Computed values

Fe11Ni [P-6m2, #187], on the lattice of Ru11Ni | GGA-PBE | average DOS within approximately ±0.4 eV of the Fermi level 1.488 states/eV per atom | spin polarisation in the vicinity of the Fermi level -76.56 % | maximum atom-resolved spin moment 2.752 μ_B
MnFe2Ni3 [C2/m, #12], -1.5% biaxial strain in the (100) plane | GGA-PBE | average DOS within approximately ±0.4 eV of the Fermi level 1.034 states/eV per atom | spin polarisation in the vicinity of the Fermi level 7.21 % | maximum atom-resolved spin moment 2.644 μ_B
PdNi3GeSi [Pmma, #51], at 6 GPa | WC | average DOS within approximately ±0.4 eV of the Fermi level 0.557 states/eV per atom
Ta3Pb3C4Ge2 [P3m1, #156] | r²SCAN+rVV10 (remark: doubtful) | average DOS within approximately ±0.4 eV of the Fermi level 0.479 states/eV per atom
GeMoO5 [Pmn2_1, #31], +1.5% uniaxial strain along [010] | DFT-LDA | average DOS within approximately ±0.4 eV of the Fermi level 0.177 states/eV per atom
Zr7NbN8 [C2/m, #12] | GGA-PBE | average DOS within approximately ±0.4 eV of the Fermi level 0.350 states/eV per atom
La3Pt3Bi4 [I-43d, #220] | PBEsol+SOC | average DOS within approximately ±0.4 eV of the Fermi level 0.713 states/eV per atom
WCoGe [P-62m, #189], spins alternating (0001) planes | GGA-PBEsol | average DOS within approximately ±0.4 eV of the Fermi level 1.130 states/eV per atom | maximum atom-resolved spin moment 0.000 μ_B
Ni10Zn3Si3 [Amm2, #38] | DFT-LDA | average DOS within approximately ±0.4 eV of the Fermi level 0.511 states/eV per atom
Y3Ni13B2 [P6/mmm] | DFT-LDA | average DOS within approximately ±0.4 eV of the Fermi level 0.780 states/eV per atom | maximum atom-resolved spin moment 0.001 μ_B
Si8CGe7 [Amm2, #38] | GFN1-xTB (tight binding) | average DOS within approximately ±0.4 eV of the Fermi level 0.084 states/eV per atom
CoNi7Si4 [P-3m1] | r²SCAN+rVV10 | average DOS within approximately ±0.4 eV of the Fermi level 0.531 states/eV per atom
InB5As2Sb4 [P3m1] | GGA-PBEsol | average DOS within approximately ±0.4 eV of the Fermi level 0.127 states/eV per atom
AuAg9In2 [Cmmm, #65], +1.6% uniaxial strain along [100], other dimensions held | GGA-PBE | average DOS within approximately ±0.4 eV of the Fermi level 0.295 states/eV per atom
W2MoReSe8 [Pmm2, #25] | rev-vdW-DF2 | average DOS within approximately ±0.4 eV of the Fermi level 0.227 states/eV per atom
WCrO4 [P-42_1m, #113], +3% biaxial strain in the (110) plane, other dimensions held | GGA-PBEsol | average DOS within approximately ±0.4 eV of the Fermi level 0.207 states/eV per atom | maximum atom-resolved spin moment 1.627 μ_B | strain energy 31.54 meV/atom | average in-plane stress (tensile positive) 15.82 GPa
W3MoS2Te6 [Pm, #6], -1% biaxial strain in the (001) plane | GGA-PBEsol | average DOS within approximately ±0.4 eV of the Fermi level 0.304 states/eV per atom
ZnSnS2 [P4mm] | rev-vdW-DF2 | average DOS within approximately ±0.4 eV of the Fermi level 0.190 states/eV per atom
Pt2TiCu9 [P4/mmm, #123], on the lattice of Pt2NiCu9 | PW91 | average DOS within approximately ±0.4 eV of the Fermi level 0.591 states/eV per atom
CoNi3Si8 [P4/mmm, #123] | LDA (VWN) | average DOS within approximately ±0.4 eV of the Fermi level 0.189 states/eV per atom
Ti2CoNiGe2 [Pmn2_1, #31], +1.2% biaxial strain in the (001) plane | GGA-PBE | average DOS within approximately ±0.4 eV of the Fermi level 0.749 states/eV per atom | strain energy 2.854 meV/atom | average in-plane stress (tensile positive) 2.799 GPa
RuFe2Pt [P4/mmm, #123], +1% biaxial strain in the (001) plane, other dimensions held | GGA-PBEsol | average DOS within approximately ±0.4 eV of the Fermi level 1.006 states/eV per atom | maximum atom-resolved spin moment 2.582 μ_B | strain energy 3.080 meV/atom | average in-plane stress (tensile positive) 4.332 GPa
Sn2S2SeTe [P3m1, #156], -1.5% uniaxial strain along [0001] | revPBE+D3(BJ) | average DOS within approximately ±0.4 eV of the Fermi level 0.256 states/eV per atom
ScTaInC [P-3m1, #164], P3m1 order with 0% unlike pairs | RPBE | average DOS within approximately ±0.4 eV of the Fermi level 0.415 states/eV per atom
SrCaIr3O8 [R3m, #160] | GGA-PBEsol (remark: doubtful: the average over energy may be far from the value at the Fermi level itself, and can even change the other way) | average DOS within approximately ±0.4 eV of the Fermi level 0.470 states/eV per atom
RuCuAl4 [P2_1/m, #11], +3% uniaxial strain along [001] | r2SCAN meta-GGA | average DOS within approximately ±0.4 eV of the Fermi level 0.387 states/eV per atom
NbWV2Ge8 [Pmmm, #47] | GGA-PBEsol | average DOS within approximately ±0.4 eV of the Fermi level 0.373 states/eV per atom
Pt4GeSi3 [P2_1/m, #11] | GGA-PBE | average DOS within approximately ±0.4 eV of the Fermi level 0.258 states/eV per atom
FeCr2Te4 [Fd-3m, #227] | r2SCAN meta-GGA | average DOS within approximately ±0.4 eV of the Fermi level 0.455 states/eV per atom | spin polarisation in the vicinity of the Fermi level 68.36 % | maximum atom-resolved spin moment 3.287 μ_B
Mg5Cu2O7 [C2/m, #12] | optB86b-vdW | average DOS within approximately ±0.4 eV of the Fermi level 0.284 states/eV per atom | spin polarisation in the vicinity of the Fermi level -26.18 % | maximum atom-resolved spin moment 0.367 μ_B
RuC2 [Immm, #71], on the lattice of RuB2 | GGA-PBEsol | average DOS within approximately ±0.4 eV of the Fermi level 0.336 states/eV per atom
HfZr3Ti2N6 [Amm2, #38], +3% biaxial strain in the (001) plane | r2SCAN meta-GGA | average DOS within approximately ±0.4 eV of the Fermi level 0.388 states/eV per atom | strain energy 35.07 meV/atom | average in-plane stress (tensile positive) 15.90 GPa